First-principles data

PW6B95-D3(BJ)//ωB97X-D3(BJ) run on gas-phase reaction Hf(CH3)2Cp2 + cyclo[OSiH2OSiH2OSiH2OSiH2] → Hf(OSiH2OSiH2OSiH2OSiH2CH3)(CH3)Cp2, second reactant: a molecular model of a siloxane ring of four Si; surface modeled: silica (remark: not checked against measurements) finished: activation enthalpy ΔH‡ at 298 K for the singlet pathway from isolated reactants = 46.2 kJ/mol
RPBE//PBE0-D3(BJ) run on the gas-phase reaction Cu(dmap)2 → CuH(dmap) + CH3N(CH3)CH2C(CH3)O, dmap: 1-dimethylamino-2-propoxide (remark: the same calculation in ωB97M-V missed its lab check on main-group barriers) finished: transition-state enthalpy relative to reactants at 298 K, one step = 121.6 kJ/mol
CCSD(T)//PBE0-D3(BJ) run on gas-phase reaction Si(NEtMe)(OMe)3 → Si(NHMe)(OMe)3 + C2H4 (remark: not checked against measurements) finished: HTS − H_reactants at 298 K, single step = 286.3 kJ/mol
PBE0-D3(BJ) run on the gas-phase reaction Ge(dmamp)2 + NH3 → Ge(NH2)(dmamp) + Hdmamp, dmamp: 1-dimethylamino-2-methyl-2-propoxo (remark: not checked against measurements; the barrier from the reactants' complex may be much higher) finished: one-step activation enthalpy at 298 K relative to the separated reactants = 79.0 kJ/mol, ΔS_act at 298 K, 1 bar (one step, reactants at infinite separation) = -141 J/(mol K)
PBE0-D3(BJ) run on gas-phase reaction Rh(acac)(cod) → Rh(CH3)(cod) + CH3C(O)CHCO, acac: acetylacetonate, cod: 1,5-cyclooctadiene (remark: the same calculation in ωB97M-V missed its lab check on main-group barriers; the saddle lies below the separated products; a bond opens before this saddle, over an unknown barrier) finished: transition-state enthalpy relative to reactants at 298 K, one step = 176.7 kJ/mol, activation entropy at 298 K and 1 bar (one step) = -9 J/(mol K)
ωB97M-V//ωB97X-D3(BJ) run on gas-phase abstraction Ru(CH2CHCHCH2)(PhEt) + Cl → Ru(cyclo[C(CH2CH2)CHCHCHCHCH])(CH2CHCHCH2) + HCl, PhEt: ethylbenzene (remark: this method missed its lab check on activation energies; the saddle lies below the separated products) finished: activation enthalpy at 298 K relative to the separated reactants on the doublet surface = -14.5 kJ/mol
PBE0-D3(BJ) run on the gas-phase reaction HMe-amd → CH3NCCH2 + CH3NH2, HMe-amd: N,N'-dimethylacetamidine (remark: the same calculation in ωB97M-V missed its lab check on main-group barriers) finished: transition-state enthalpy relative to reactants at 298 K, one step = 304.0 kJ/mol, activation entropy at 298 K and 1 bar (one step) = -13 J/(mol K)
ωB97M-V//PBE0-D3(BJ) run on gas-phase reaction SiMe3(OiPr) → SiHMe3 + Me2CO (remark: not checked against measurements) finished: HTS − H_reactants at 298 K, single step = 290.0 kJ/mol, Gibbs free energy of activation at 298 K and 1 bar (one step) = 293 kJ/mol, Gibbs free energy of activation at 500 K and 1 bar (one step) = 294 kJ/mol, Gibbs free energy of activation at 700 K and 1 bar (one step) = 296 kJ/mol